First-principles data

1. Hg8Cd15SnSe8S16 (P1), (01-1)-oriented surface: r²SCAN+rVV10 surface energy per unit area 0.39 J/m²
2. NaNbS6 (Cmcm): r²SCAN total magnetic moment per atom 0.00 μ_B/atom
3. Cs2AgVTe4 (Fddd): HSE computed E_gap 1.44 eV
4. Ti3Pd2Te (I4/mmm): r²SCAN shear elastic modulus 25 GPa, modulus of elasticity in tension 63 GPa
5. CuHg2AlSe4 (I-4): r²SCAN+rVV10 formation energy per atom -0.49 eV per atom
6. Au6AlSe2 (C2): r²SCAN density 11.92 g/cm³, signed distance to the hull of all other phases (positive above) 164 meV/atom, cohesive energy 3.38 eV per atom, electronic DOS g(EF) 0.09 per eV per atom
7. CaMnHfO4 (Pmc2_1): r²SCAN+U maximum magnetic moment on an individual atom 4.23 μ_B, spontaneous magnetization 0.00 T, energy gain of the FM state over the most stable alternative spin configuration -12 meV per magnetic atom
8. K2CoCr4O14·2H2O (P-1), (001) surface: r²SCAN+U E_ads(H) on an anion -0.85 eV
9. WS3 (Im-3): r²SCAN mean atomic volume 19.1 Å3/atom
10. Ta2InC (P6_3/mmc), (10-10)-oriented surface: r²SCAN work function Φ 3.92 eV
11. Co3Sb (Cmcm): r²SCAN density 8.77 g/cm³, signed distance to the hull of all other phases (positive above) 132 meV/atom, cohesive energy 4.10 eV per atom, electronic DOS g(EF) 0.75 per eV per atom
12. NaHf2N3 (P-3m1): GGA-PBEsol shear elastic modulus 92 GPa, modulus of elasticity in tension 227 GPa
13. ordered Sr0.5Ca0.5YSc2GaSiS2 (P2_1/m): r²SCAN bulk elastic modulus 82 GPa
14. TlSbO4 (P2_1/c), (11-1)-oriented surface: r²SCAN surface energy per unit area 0.89 J/m²
15. NaSr3CdAsS3 (R3m): r²SCAN total magnetic moment per atom 0.00 μ_B/atom
16. Mg24PN15 (R-3), (0001)-oriented surface: r²SCAN surface energy per unit area 1.15 J/m²
17. Al2TeO6 (Pnma), (011) surface: r²SCAN E_vac − E_VBM 8.17 eV
18. Ca2BiCl (I4_1/amd): r²SCAN total magnetic moment per atom 0.00 μ_B/atom
19. Sn3(SO4)2(SeO4)4 (P-1): r²SCAN+rVV10, averaged at 300 K direction-averaged hole mass 8.63 m_e
20. Nb2InN (P-3m1): r²SCAN formation energy per atom -0.62 eV per atom
21. Na2Mg5Al18O32F2 (R3m): HSE computed E_gap 5.42 eV
22. Li2GeSe3 (Cmc2_1): r²SCAN density 3.74 g/cm³, signed distance to the hull of all other phases (positive above) 2 meV/atom, cohesive energy 3.34 eV per atom
23. TaRu3 (P-6m2): r²SCAN mean atomic volume 14.6 Å3/atom
24. Ba40MoCBi15O15 (Cm): r²SCAN+rVV10 mean atomic volume 34.2 Å3/atom